Calculated properties

According to DFT-r2SCAN, a neutral Na vacancy in Na2ZrF6 (P-31m) (27-atom cell, from the pure elements) has a ΔE_f of 7.52 eV.
At the DFT (LDA) level, a neutral ruthenium-on-zirconium antisite (site 3 of 3) in Zr5Ru6Al (Immm) (24-atom supercell, elemental reference states) (remark: doubtful: it includes the strain energy of another functional's geometry) shows a ΔE_f of 3.25 eV.